First-principles data

Calculations on the (11-20) surface of ordered InP0.2As0.2Sb0.6 in R3m, #160 (film 4.5 angstroms in thickness) with PBEsol+D3(BJ) (remark: doubtful: it includes the strain energy of another functional's geometry) yield a surface energy σ of 0.61 J/m².

With r2SCAN+rVV10, we obtain for the (001) surface of N3 Nb1 Ti2 in I4/mmm, #139 (film 6.4 angstroms in thickness) (remark: doubtful: it includes the strain energy of another functional's geometry) a surface energy σ of 1.83 J/m².

Calculations on the (110) surface of B2 CoFe (film 9.9 angstroms in thickness) with MEAM (force field) yield a surface energy σ of 2.48 J/m².

With BLYP, we obtain for the (001) surface of Ga1 N3 Sc2 in I4/mmm, #139 (film 13.2 angstroms in thickness) (remark: doubtful: it includes the strain energy of another functional's geometry) a surface energy σ of 0.63 J/m².

With PET-OMat-S (machine-learned potential), we obtain for the (100) surface of TiCrO4 in Pmn21 (7.3 Å film) a surface energy σ of 0.95 J/m².

With MACE-MPA-0 (machine-learned potential), we obtain for the (010) surface of TiIrO4 in Cmmm (12.9 Å film) a surface energy σ of 0.57 J/m².

With MEAM (force field), we obtain for the (110) surface of titanium nitride (TiN) (film 13.4 angstroms in thickness) a surface energy σ of 2.46 J/m².

With r2SCAN, we obtain for the (100) surface of TaNbP2 in Imm2 (5.0 Å film) a surface energy σ of 2.87 J/m².